Computed values

At the r2SCAN+U+rVV10 level, NaTiBr<sub>4</sub> (P2/m, no. 10) shows an electron mass within layers of 12 m_e, an electron density of states mass of 12 m_e, an effective density of conduction states at 300 K of 1.1e+21 per cm³, a distance to the next conduction band of its spin of 0.00 eV, a distance to the conduction bottom of the other spin of 0.61 eV and a hole mass of 4.5 m_e.
At the r2SCAN+U level, NiPuF6 (R-3) shows a mean Bader basin volume (Ni) of 8.7 Å³, a mean Bader basin volume (Pu) of 16.4 Å³ and a mean Bader basin volume (F) of 15.4 Å³.
According to r2SCAN meta-GGA, MgHfZrCu (P4mm) has a volume of 20 Å³ per atom.
According to r2SCAN meta-GGA, Ce<sub>2</sub>VWN<sub>6</sub> (P2<sub>1</sub>/c, no. 14) has an interband ε2 (3 eV) of 11 and an interband ε2 (5 eV) of 7.5.